Calculated properties

compound  space group  theory  remark  ΔEf [eV atom⁻¹]
Ag1 Cu1 Hf1 Ti1  P4mm  HSE06  doubtful: it includes the strain energy of another functional's geometry  -0.07